First-principles data

Formula	Symmetry	System	Functional	Result
NiFeTe2	P-4m2	-	r2SCAN with spin–orbit coupling	Fe orbital moment for magnetization along [110] 0.110 μ_B
MgSe2O7	P-1	at 300 K	r2SCAN	median lifetime of the phonons responsible for heat conduction along the hardest heat-flow direction 5.4 ps
SrPtRuO6	P312	-	r2SCAN	Sr c-axis RMS displacement at 298 K 0.082 Å; √⟨u_⊥c²⟩ of Sr at 298 K 0.098 Å; Pt c-axis RMS displacement at 298 K 0.081 Å; √⟨u_⊥c²⟩ of Pt at 298 K 0.066 Å; Ru c-axis RMS displacement at 298 K 0.085 Å; √⟨u_⊥c²⟩ of Ru at 298 K 0.069 Å
LaRuSbO6	P312	-	r2SCAN	average electron effective mass 4.20 m₀
BaPbO3	Imma	-	HSE06 with spin–orbit coupling	intrinsic Seebeck coefficient at room temperature with DOS scattering -801 μV/K; intrinsic Seebeck coefficient at 600 K with DOS scattering -417 μV/K; intrinsic Seebeck coefficient at 900 K with DOS scattering -291 μV/K
NiPtCrO6	P-31c	-	HSE06	calculated energy band gap 0.21 eV
Sr2NbN3	C2/c	Nb self-interstitial (Nb(i))	r2SCAN with HSE06 band edges	ZPL energy for electron capture by the +3 charge state 1.76 eV
Au2GaBi	C2/m	-	r2SCAN	EFG tensor eigenvalue V_zz for Au 5.97 ×10²¹ V/m²; (V_xx − V_yy)/V_zz at the Au site 0.24; absolute value of eQV_zz/h at the gold nucleus 78.9 MHz; highest nuclear quadrupole resonance frequency of gold 39.8 MHz